| formula | symmetry | method | colour parameter L* | a* | CIELAB yellow-blue coordinate b* | CIE 1976 a,b chroma |
|---|---|---|---|---|---|---|
| Ni2PdPt | Cmmm | r²SCAN | 86 | 0.00 | 4 | 4 |
| BaRh4P2 | P4_2/mnm | r²SCAN | 82 | 0.00 | 4 | 4 |